First-principles data

tetragonal O₆SnSr₂Zr (space group P4/mcc, No. 124)
functional: r²SCAN
density: 5.853 g/cm³
mean distance to the nearest neighbour: 2.176 Å
lattice constant a: 5.730 Å
lattice constant c: 8.315 Å

rhombohedral Hg₂S₆SeZn₅ (space group R3m, No. 160)
functional: GGA-PBE
density: 5.286 g/cm³
mean distance to the nearest neighbour: 2.398 Å
lattice constant a: 3.965 Å
lattice constant c: 69.20 Å
mean distance from the Hg site to its 4 nearest neighbours: 2.581 Å